Simulation summary

At the HSE12s level, Np1 O1 Se1 (P4/nmm, tetragonal) shows a highest spin magnetic moment among all atomic sites of 2.796 μ_B.
At the PBEsol level, the (010) surface of magnesium cadmium selenide MgCd2Se3 (Imm2, orthorhombic) (6.4 Å thick) shows a VBM depth below vacuum of 5.93 eV.
At the r²SCAN level, the WC-type hafnium monosulfide(11-20) surface (P-6m2, hexagonal) (10.1 Å thick) shows a mean nearest-neighbour distance of 2.567 Å, a film thickness (nucleus to nucleus) of 8.748 Å and a min. internuclear distance of 2.532 Å.
At the sX-LDA level, a film, in (100) orientation, of strontium trisulfide (roughly 13 angstroms thick) shows an electron affinity of 3.99 eV.
According to r2SCAN+rVV10, Sc substituting for Nb in NbAu2 (P6/mmm) (1 in 9) has a density of states N(E) averaged over approximately E_F ± 0.4 eV of 0.314 states/eV per atom.
According to PBEsol, Cl substituting for O (next to 3 V) in calcium vanadium oxide CaV2O5 (P21/m, monoclinic) (substituted fraction x = 1/20) (remark: doubtful: it relaxed to a cell whose proportions differ from the given one's by over 8%) has an energy of substitution of 4.10 eV.
According to LDA, neutral Zn on the Ni site in ScNi2Zn intermetallic (P4/mmm, tetragonal) (32-atom supercell, referenced to the pure elements) (remark: doubtful: it includes the strain energy of another functional's geometry) has an E_f of 0.37 eV.
Measurements on CuInS2 (chalcopyrite, I-42d) find an electron affinity of 4.04 eV. At the LDA level, the copper indium disulfide(11-20) surface (R3m, rhombohedral) (3.9 Å thick) shows an electron affinity of 4.22 eV.
According to r2SCAN+rVV10, a two-dimensional crystal of lithium hexachloroiridate(IV) (R-3, rhombohedral) (2-layer-thick film) has a magnetization M of 0.11 μB/atom.
According to r²SCAN, zinc metasilicate (R32, rhombohedral) has a length of lattice vector a of 4.909 Å and a c-axis length of 12.75 Å.
According to HSE12s, La2Ir2RhHg intermetallic (C2/m, monoclinic) has a density of states N(E) averaged over approximately E_F ± 0.4 eV of 0.534 states/eV per atom and an enthalpy of mixing ΔH_mix from the R-3m end members La2Rh3Hg and La2Ir3Hg of 0.468 meV per atom.
According to HSE12s, CaSc2In3 intermetallic (P4/mmm, tetragonal) has a density of states N(E) averaged over approximately E_F ± 0.4 eV of 0.523 states/eV per atom.
At the PBEsol level, the calcium metaplumbate(001) surface (Pnma, orthorhombic) (8.5 Å thick) shows an electron affinity of 5.36 eV.
At the r²SCAN level, the zirconium tantalum cobalt silicide ZrTaCoSi2 (I-4m2, tetragonal) shows a speed of sound (shear waves, polycrystal) of 2.818 km s⁻¹ and a Debye temperature from elastic constants of 374.3 K.
At the PBEsol level, RbVN2 (I-42d) shows a length of lattice vector a of 5.738 Å, a c-axis length of 8.172 Å, a theoretical density of 4.059 g cm⁻³, a mean nearest-neighbour distance of 2.118 Å and an average distance between Rb and its 20 nearest neighbours of 3.437 Å.
According to PBEsol, the strontium tin zinc antimonide SrSnZnSb2 (Cmc21, orthorhombic) (remark: doubtful: it relaxed to a cell whose proportions differ from the given one's by over 8%) has an average volume per atom of 28.2 Å^3/atom.
At the PET-OMat-S (machine-learned potential) level, Sc2IrNi3 intermetallic (R-3m, rhombohedral) shows an average volume per atom of 14.4 Å^3/atom.
At the r²SCAN level, a neutral Ga-on-Se antisite (site 4 of 7) in a sheet of In6Ga2TeSe7 (32-atom cell) shows a vertical height h between the lowest and highest atoms of 5.443 Å, an average outward movement of the atoms coordinating the defect site of 0.171 Å and a maximum host-atom displacement of 0.258 Å.
According to rVV10, a sheet of TaMoS4 (Pc) (2 layers) has a density of states N(E) averaged over approximately E_F ± 0.2 eV of 0.524 states/eV per atom.
At the r²SCAN level, C substituting for N in As1 Ga1 In1 N1 (Pmc21, orthorhombic) (substituted fraction x = 1/8) shows an energy of substitution of 2.28 eV.
At the rVV10 level, the (100) surface of SrPtGe3 (I4mm) (4.5 Å film) shows a work function of 4.13 eV.
At the vdW-DF2 level, the (10-10) surface of strontium gold silicide SrAu6Si (R-3m, rhombohedral) (9.7 Å thick) (remark: doubtful) shows a density of states N(E) averaged over approximately E_F ± 0.2 eV of 0.353 states/eV per atom.
In the lab, SnO2 (P42/mnm) shows an electron affinity of 4.5 eV. According to r2SCAN+D3(BJ), a two-dimensional crystal of tin(IV) oxide (P-3m1, trigonal) (2-layer-thick film) has an electron affinity of 5.64 eV.
At the PBEsol level, a film, in (0001) orientation, of cobalt metal (roughly 10 angstroms thick) shows a magnetization M of 1.59 μB/atom.
At the PBEsol level, Cl substituting for S (site 3 of 3) in ordered MgPbS1.5Se0.5 (Pm, monoclinic) (substituted fraction x = 1/12) shows an energy of substitution of 0.19 eV.
At the r²SCAN level, the neutral Hf vacancy (site 3 of 3) in Hf3 S7 Se1 Ta1 (P3m1, trigonal) (supercell of 36 atoms) shows a density of states N(E) averaged over approximately E_F ± 0.4 eV of 0.289 states/eV per atom.
At the PBEsol+DMFT level, the neutral Cu vacancy (6-fold site) in magnesium copper oxide MgCu2O4 (Imma, orthorhombic) (supercell of 28 atoms) shows a largest long-lived d-shell local moment in the paramagnetic state of 0.342 μ_B and a maximum equal-time d-shell moment of 0.992 μ_B.
According to r²SCAN, Ag2 Al3 Au1 La12 Zn6 (C2/m, monoclinic) has a calculated band-gap energy of 0.00 eV.
At the r²SCAN level, Ga substituting for Zr in zircon (ZrSiO4) (substituted fraction x = 1/6) shows an energy of substitution of 9.54 eV.
According to PET-OMat-S (machine-learned potential), Ag substituting for Pd in Sc2Pd intermetallic (Fd-3m, cubic) (substituted fraction x = 1/8) has an energy of substitution of 1.30 eV.
At the HSE06 level, the neutral Mo vacancy in titanium molybdenum germanide TiMo2Ge6 (C222, orthorhombic) (supercell of 36 atoms) shows a density of states N(E) averaged over approximately E_F ± 0.4 eV of 0.311 states/eV per atom.
According to r²SCAN, a film, in (11-20) orientation, of Ni2AgIn2 intermetallic (around 9 angstroms thick, outermost silver swapped out for cobalt) has a work function of 4.41 eV.